compound  space group  system  functional  remark  result
OH-terminated Cu2O(100) (5.6 bridging groups per nm², a model for native Cu oxide) relative to OH-terminated amorphous SiO2 (4.1 groups per nm²)  -  initial uptake of trimethylaluminium with no inhibitor, precursor partial pressure 10 Pa  transition-state theory on HSE06-D3(BJ)//r2SCAN+rVV10 (no better than guessing on published processes)  r2SCAN+rVV10 missed its lab check on sticking probabilities; first steps on ideal surfaces, not a film's selectivity; one patch of a glass that a learned potential made; the slab has a lower form; this approach missed its lab check on selectivity  log₁₀ of the uptake selectivity ratio, oxidized Cu over SiO2, at 150 °C 0.0; log₁₀ of the uptake selectivity ratio, oxidized Cu over SiO2, at 250 °C 0.0; log₁₀ of the uptake selectivity ratio, oxidized Cu over SiO2, at 350 °C 0.0
amorphous InGaZnO4  -  O atom (bonded to 1 In, 1 Ga and 1 Zn; to 1 In, 1 Ga and 2 Zn without the defect; 2.38 Å from the defect) at an O vacancy (charge +2; the missing O was bonded to 2 In and 2 Zn; nearest metals Zn at 2.2 Å, In at 2.3 Å, In at 2.4 Å, Zn at 2.5 Å and Zn at 3.4 Å)  LAK on r2SCAN geometries  such values missed their lab check; a learned potential made the glass  oxygen-17 quadrupolar coupling C_Q 4.95 MHz
an adlayer of BH on Ru(10-11)  -  0.93 nm² cell  optB88-vdW//rev-vdW-DF2  -  average formation energy per adsorbate with respect to BH3 and H2 gases, 17.3 adsorbates/nm² -1.74 eV; average formation energy per adsorbate with respect to BH3 and H2 gases, 22.7 adsorbates/nm² -1.47 eV; average formation energy per adsorbate with respect to BH3 and H2 gases, 23.8 adsorbates/nm² -1.41 eV
H-terminated Si0.5Ge0.5(100)-(2×1) with one H per dimer atom  -  etch step H(g) → H (on the site's neighbour Si), with none of the surface's bonds parted (the first reaction of H• near the Si-Si back bond of (*Si)2SiH2; once the site has reacted with 1 H2), at a site with one Si that starts bonded to Si at 2.35, Si at 2.36, Si at 2.39 and Ge at 2.41 Å, 1.22 nm² cell  r2SCAN+rVV10  one random arrangement of the alloy  zero-point term in the energy of reaction, referenced to the separated reactants 0.15 eV
isolated neutral O–Te atom pair  -  lowest state found, E(AB) − E(A) − E(B)  scalar-relativistic PBE0  not checked against measurements  interatomic potential at 1.1 Å 39.37 eV; interatomic potential at 1.2 Å 21.01 eV; interatomic potential at 1.3 Å 9.748 eV; interatomic potential at 1.4 Å 3.039 eV; interatomic potential at 1.5 Å -0.800 eV; interatomic potential at 1.6 Å -2.849 eV
wurtzite Al0.75Sc0.25N with Ca on 18.8% of the cation sites and compensating vacancies on 6.25% of the N sites  -  zero pressure, one Al27Sc12Ca9N45 SQS  r2SCAN+rVV10  -  mean in-plane Born effective charge of Al (plane normal to c) 2.53 e; mean c-axis Born effective charge of Al 2.80 e; mean in-plane Born effective charge of Ca (plane normal to c) 2.21 e; mean c-axis Born effective charge of Ca 2.45 e; mean in-plane Born effective charge of Sc (plane normal to c) 2.95 e; mean c-axis Born effective charge of Sc 3.45 e
Zr(NEtMe)4 adsorbed on dried amorphous SiO2, with strained, exposed Si and 1.4 free OH per nm²  -  undissociated, 0.69 molecules/nm²  r2SCAN+rVV10  one small patch, and a learned potential made the glass; the surface is metastable, as it has a lower form; at best metastable, as a reacted form is lower in r2SCAN+rVV10  adsorbate net charge from Bader analysis 0.07 e; adsorbate-induced shift of the vacuum level -0.90 eV
La-doped, O-deficient tetragonal ZrO2 (P42/nmc) with La on 12.5% of cation sites and compensating vacancies on 3.12% of O sites  -  zero pressure, one Zr28La4O62 SQS  r2SCAN+rVV10  -  mean La charge state from Bader partitioning, positive for electron loss 2.15 e; mean Zr charge state from Bader partitioning, positive for electron loss 2.69 e; mean O charge state from Bader partitioning, positive for electron loss -1.35 e
amorphous In-Ga-Zn oxide (In:Ga:Zn = 1:2:1)  -  Ga atom (bonded to 4 O; 3.47 Å from the defect) at interstitial H (charge +1; as a hydroxyl; nearest metals Ga at 2.4 Å, Zn at 2.7 Å, In at 2.7 Å, Ga at 2.8 Å and In at 3.0 Å)  DFT (r2SCAN)  not checked against measurements; a learned potential made the glass; without the cell's charged background, about 0.2 eV higher per unit of positive charge; with the core hole its sign may differ  Ga 1s BE shift (initial state only) vs. mean Ga BE of the defect-free film 0.06 eV; Ga 1s BE shift (initial state only, same atom, defective minus pristine) 0.12 eV
hydrogenated a-SiCN containing 39 atom % H (Si36N22C28H54 supercell)  -  reaction Si-H + H2 → Si-H + H2 of one molecule with one Si-H bond, one typical bond, r(Si–H) = 1.49 Å, CN(attacked Si) = 1 H + 1 N + 2 C, CN(leaving H) = 1 Si  PBE0-D3(BJ) on r2SCAN+rVV10 geometries  not checked against measurements; the glass is a bond-switching model  ΔE(free molecule + empty glass → pre-reaction complex) -0.04 eV
half-monolayer (2×1) phase of O in triply coordinated sites on Mo(110)  -  surface Mo atom (bonded to 2 O and 10 Mo, and to Zn of the adsorbate; 1.1 Å below the adsorbate-free surface's top heavy atom) beside intact adsorbed ZnEt2, surface coverage 0.89 nm⁻²  PBEsol ΔSCF on r2SCAN+rVV10 geometries  its lab check passed, but had no case like this; at best metastable, as a reacted form is lower  BE(Mo 3d5/2) relative to the Fermi edge with single-line experimental calibration 228.19 eV; Mo 3d5/2 BE shift from the substrate signal 0.29 eV
reaction Co(acac)3* → Co(CH3C(O)CHC(CH2)O)(acac)2* + H* on Co/Si-terminated CoSi(100)  -  acac: acetylacetonate  optB88-vdW//rev-vdW-DF2  this method puts whole depositions too far uphill  energy of reaction with all species adsorbed separately -1.14 eV
TS of the protolysis NbF5(g) + CH3OH(g) → Nb(CH3O)F4(g) + HF(g)  -  singlet pathway  ωB97X-D3(BJ)  -  magnitude of the imaginary vibrational frequency 462 cm⁻¹; sum of Hirshfeld atomic charges Σq over the fragment from reactant 1 -0.07 e
bond scission of adsorbed CH3C(CH)CH2 that gives CH3C(CH)CH* and H* on tungsten (110)  -  -  RPBE//rev-vdW-DF2  not checked against measurements  energy of reaction with all species adsorbed separately -0.53 eV
amorphous Si3N4 surface with 4.3 NH2 nm⁻² and 4.3 NH nm⁻²  -  reaction C6H4N3* + H2O → benzotriazole + OH* at a full inhibitor layer of benzotriazole (bound by benzotriazole + NH2* → C6H4N3* + NH3; 3.4 per nm²), surface cell area 1.16 nm²  ωB97M-V//r2SCAN+rVV10  r2SCAN+rVV10 missed its lab check on layers' densities and losses; its edge-sharing tetrahedra may be unusually reactive; one patch of a glass that a learned potential made; the saddle covers only part of the step; the slab has a lower form; the top comes before the co-reactant splits  barrier height measured from the adsorbed state 1.72 eV; energy of the transition state with respect to the separated reactants 1.12 eV
a (001) superlattice of rutile TiO2 and GeO2  -  1 and 3 cation planes in turn, stress-free, space group Cmmm, the ideal rutile cell's axes a ≤ b  PBEsol on r2SCAN+rVV10 geometries  not checked against measurements  mean Born effective charge Z*_aa of Ti 5.43 e; mean titanium dynamical effective charge along the b axis 5.43 e; avg. Ti Born effective charge (BEC, cc component) 6.40 e; mean Born effective charge Z*_aa of Ge 4.34 e; mean germanium dynamical effective charge along the b axis 4.34 e; avg. Ge Born effective charge (BEC, cc component) 4.74 e
75% Zr-substituted monoclinic HfO2, P21/c, with dopant layers occupying successive neighbouring cation planes perpendicular to c of the polar phase  -  no external stress, supercell composition Zr24Hf8O64  DFT (LDA)  -  shortest pseudocubic lattice parameter 5.075 angstrom; second-longest pseudocubic lattice parameter 5.171 angstrom; longest edge of the pseudocubic cell 5.234 angstrom
the reaction Br2* → 2 Br* on Al-terminated γ-TiAl(110)  -  -  harmonic transition-state theory on r2SCAN+rVV10//rev-vdW-DF2  the same calculation in rev-vdW-DF2 missed its lab check on barriers; no saddle, as the path falls straight to the products; the slab's lower magnetic state isn't used; a reactant or product has no intact minimum  common logarithm of the rate constant of the back reaction in s⁻¹ per site, at 300 °C and unit coverages 5.4
second transition state in the aqueous cleavage of the Si-O bond of Si(OH)2-O in the ring Si(OH)2O(SiH2O) (a cluster model of strained SiO2) by water  -  3 further explicit waters, in pure water, associative path; at this point: H transfer  B3LYP-D4/C-PCM  -  Si–O(leaving group) distance 1.832 angstrom; magnitude of the imaginary vibrational frequency 543 cm⁻¹
isolated Au adatom at the A step of stepped Cu(111) (square microfacet)  -  -  DFT (PBEsol)  the same calculation in r2SCAN+rVV10 missed its lab check on metal adatoms  step-foot adsorption energy, E_ads = E(slab+atom) − E(slab) − E(atom) -3.990 eV
AlBr2Cl* → AlBrCl* + Br* on the Al-terminated Al3Ti(110) surface  -  -  r2SCAN+rVV10//rev-vdW-DF2  this method puts whole depositions too far uphill  energy of reaction with all species adsorbed separately 0.12 eV
TiNi2Cu  Pmmn  with lattice parameters ordered a < b  DFT (r2SCAN)  not checked against measurements  λ 0.229; electron–phonon transport coupling parameter λ_tr for current along a 0.218; λ_tr (∥ b) 0.226; transport electron-phonon coupling constant λ_tr along c 0.244; ω_log 20.9 meV
CsCl-type RhAl(110)–N–CsCl-type RhAl(110) junction with 8 N atoms per nm²  -  stack given from the bottom upwards, close-packed rows aligned  DFT (PBEsol)  the same calculation in r2SCAN missed its lab check; an idealized interface  minimum work of separation 2.83 J m-2
adsorbed SiH2OCH3 on Si-terminated NbSi2(10-12)  -  -  RPBE//rev-vdW-DF2  the same calculation in rev-vdW-DF2 missed its lab check; the surface itself rearranges  energy of formation from CH4(g), H2O(g), SiH4(g) and H2(g) 0.34 eV
Ta2N  P-31m  O migration by the interstitial mechanism, at the highest saddle for diffusion within the (001) plane, O next to 4 Ta  DFT (r2SCAN)  -  closest O-Ta contact 1.98 angstrom; shortest distance from O to any Ta site of the undistorted host lattice 1.55 angstrom; O jump distance 1.80 angstrom
Mn_3/NH-TiN(111) (full NH layer on the next N sites)  -  most stable structure located, not reacted with the substrate  RPBE  the same calculation in r2SCAN+rVV10 missed its lab check; rests on an intact structure that is metastable against reacting with the surface; its magnetic state differs between methods; an idealized termination  binding energy per atom relative to isolated adatoms (positive = bound) 0.11 eV; binding energy of one atom to the rest of the adsorbed cluster, relative to an isolated adatom (positive if bound) 0.21 eV; per-atom atomisation energy of the adsorbed cluster into gas-phase atoms, leaving the clean slab 1.66 eV
chlorinated monoclinic HfO2(-111), with 2.3 terminal Cl and 6.9 bridging Cl per nm²  -  surface Hf atom (bonded to 4 O and 3 Cl; 2.1 Å below the surface's top heavy atom; one of 3 alike)  HSE06 ΔSCF on r2SCAN+rVV10 geometries  its lab check passed, but had no case like this; its calibration, in a metal, may not carry over; less sure for a transition metal in a compound  E_B(Hf 4f7/2) (E_vac = 0, calibrated to one experimental line) 23.28 eV
ScF3(100), fivefold site  -  reaction Sc(NH3)* + NH3(g) → Sc(NH3)2* at a top Sc atom (originally bonded to 5 F), 1.62 nm² supercell  ωB97M-V//r2SCAN+rVV10  not checked against measurements; a state may be metastable  reaction energy of the ligand's uptake -0.56 eV
Pt(CH3)2(CO)(ads) on PtSi(011) (b < a < c setting) with outermost Si layer  -  -  r2SCAN+rVV10//rev-vdW-DF2  the same calculation in rev-vdW-DF2 missed its lab check; some starts fell apart, so it may be short-lived  E_f (vs. Pt(s), CH4(g), H2O(g), H2(g)) 2.96 eV
amorphous In-Ga-Zn-O (In:Ga:Zn = 2:1:2)  -  O atom (bonded to 3 In and 1 Ga; 2.85 Å from the defect) at an O vacancy (charge 0; the missing O was bonded to 2 In, 1 Ga and 1 Zn; nearest metals Zn at 1.5 Å, In at 1.9 Å, Ga at 2.5 Å, In at 2.6 Å and Zn at 3.1 Å)  DFT (r2SCAN)  not checked against measurements; a learned potential made the glass; with the core hole its sign may differ  O 1s BE shift (initial state only) vs. mean O BE of the defect-free film 0.28 eV; O 1s BE shift (initial state only, same atom, defective minus pristine) 0.15 eV
aqueous reaction H11N5Si3 (SMILES N[Si]1(N)N[SiH2]N[SiH2]N1) + H3PO4 → Si(NH2)2(OP(O)(OH)2)(NHSiH2NHSiH2NH2)  -  pure water as a continuum only, non-dissociated solutes at 1 mol/L  ωB97M-V/C-PCM//B3LYP-D4  checked against only a few measurements  ΔG at 25 °C -53.3 kJ/mol
the aqueous cleavage of the Zn-O bond of Zn(OH)(H2O)2-OZn(OH)(H2O)2 (a cluster model of an oxide of In, Ga, Zn or Sn, such as IGZO or ITO) by oxalic acid  -  3 further explicit waters, etchant at 1 mol/L, a path on which the metal first binds the new group  r2SCAN-D4/SMD//B3LYP-D4  this method missed its lab check; includes the metal's uptake of water; the metal may hold too few waters; forms with a further bridge, which can be much lower, were left out  free energy of the product complex with respect to the isolated reactants at 25 °C -99.4 kJ/mol